DFT results

At the PBEsol on r2SCAN geometries level, Ti_Au at the ISF on the (111) plane in gold (space group Fm-3m) (remark: not checked against measurements) shows an E<sub>seg</sub> at the site nearest the fault plane, negative for binding of 0.075 eV and a segregation energy at the lowest-energy site near the fault (negative = bound) of 0.004 eV.